TiSi2 [Cmcm], interstitial H, another low site, H next to 2 Si and 2 Ti, 1.56 Å from the nearest ideal Si site by r²SCAN -> vibrational energy ħω of H in the fixed host (lowest of three modes) 98 meV, vibrational energy ħω of H in the fixed host (middle of three modes) 141 meV, vibrational energy ħω of H in the fixed host (highest of three modes) 147 meV
ordered Hf<sub>0.5</sub>Zr<sub>0.5</sub>O<sub>2</sub> [P-1], Ta<sub>Hf</sub> defect, ordered phase of the alloy by HSE (remark: this method missed its lab check on levels) -> emission width at 300 K (hole capture at charge 0) 0.65 eV
cleavage of the Si-N bond in Si(NH<sub>2</sub>)<sub>2</sub>(OH)-NHSiH<sub>3</sub> (a Si3N4 model cluster) by aqueous F⁻, 3 extra explicit H2O, [etchant] = 1 M, associative alternative to the lowest pathway found by r2SCAN-D4/SMD//B3LYP-D4 (remark: this method missed its lab check; ωB97M-V's Si-N barriers are far below those from measured etch rates) -> Gibbs energy barrier at 25 °C (largest rise from the reactants or any minimum reached first) 61.1 kJ/mol
Mo(110), with half a layer of O in threefold hollows (2×1), surface Mo atom (bonded to O and 10 Mo, and to O of the adsorbate; 1.1 Å below the adsorbate-free surface's top heavy atom) beside reacted HCOOH (split into CHO2 (on Mo) and H (on O)), coverage 0.89 per nm² by r2SCAN on r2SCAN+rVV10 geometries (remark: other products may be lower) -> Bader charge of Mo (ground state) 0.59 e, Bader charge of Mo (with the core hole, counting its charge) 0.15 e
the gas-phase dissociative electron attachment e⁻ + B(SiMe3)Cl2 → B(SiMe3)Cl⁻ + Cl by PBE0-D3(BJ)//ωB97X-D3(BJ) (remark: not checked against measurements; a ground state's spin is unsure) -> thermochemical threshold energy at 0 K 4.30 eV
AlN(10-10) surface with every top-layer Al capped by one NH<sub>2</sub> and every top-layer N capped by one H, reaction N-H* + AlCl3 → N-AlCl2* + HCl (first ligand exchange), surface supercell of 0.93 nm² by RPBE//r2SCAN+rVV10 (remark: r2SCAN+rVV10 missed its lab check on barriers) -> activation barrier (from the adsorbed state) 0.46 eV, transition-state energy (relative to the separated reactants) -0.39 eV, reverse barrier (from the adsorbed products) 0.53 eV, overall barrier (largest rise from any state to a later one, desorption included) 0.57 eV
amorphous indium gallium zinc oxide with an atomic ratio of In:Ga:Zn = 3:1:1, O atom (bonded to 2 In and 1 Zn; 2.79 Å from the defect) at an O vacancy (charge +2; the missing O was bonded to 3 In; nearest metals In at 2.1 Å, In at 2.2 Å, In at 2.3 Å, In at 3.2 Å and In at 3.3 Å) by r²SCAN (remark: not checked against measurements; a learned potential made the glass; without the cell's charged background, about 0.2 eV higher per unit of positive charge; with the core hole its sign may differ) -> initial-state O 1s binding-energy shift (relative to its element's mean in the defect-free film) 0.14 eV, initial-state O 1s binding-energy shift (relative to the same atom without the defect) 0.56 eV
gaseous FeCl(CO)4, name: tetracarbonylchloroiron by ωB97M-V//ωB97X-D3(BJ) (remark: a ground state's spin is unsure) -> change in the cation's energy on relaxing from the neutral's geometry -0.29 eV
gas-phase bond fission of AsH<sub>2</sub>Cl yielding AsHCl + H by B2GP-PLYP-D3(BJ)//ωB97X-D3(BJ) (remark: not checked against measurements) -> bond dissociation energy at 0 K 2.85 eV
alpha-cristobalite SiO<sub>2</sub> (101) surface carrying 4.9 × 10¹⁴ single silanols/cm², band of the Si-C stretch of CH3 bonded to Si (mixed with the skeletal bend at Si bonded to C, two N and O; one mode per cell) at the reacting site after the step O-H* + SiMe2(NMe2)2 → O-SiMe(NMe2)2* + CH4, simulation cell of 1.6 nm² by rev-vdW-DF2 (remark: the product may have lower forms) -> mean length of the stretching bonds 1.865 Å
β-ZrF4(-111), reaction Zr(py)* + pyridine(g) → Zr(py)2* (py = pyridine) at a top Zr atom (originally bonded to 6 F), 1.80 nm² cell by r2SCAN+rVV10 (remark: not checked against measurements; a state may be metastable) -> reaction energy of the ligand's uptake -1.11 eV
hexagonal boron nitride, F<sub>N</sub> defect, μ<sub>i</sub> = μ<sub>i</sub>(pure element) for every species by r2SCAN+rVV10 with HSE06 band edges (remark: not checked against measurements) -> formation energy with Fermi level in mid gap 3.16 eV, most stable charge with Fermi level in mid gap 0.00 e